First-principles data

| compound | symmetry | functional | magnetic moment [μB per atom] |
|---|---|---|---|
| ZnB4P4 | R-3m | DFT (r2SCAN) | 0.0 |
| YSbSe3 | Cmc2_1 | DFT (r2SCAN) | 0.0 |
| Nb3Ti | P2/m | DFT (r2SCAN) | 0.0 |
| SnIn4Cd | Cmmm | DFT (r2SCAN) | 0.0 |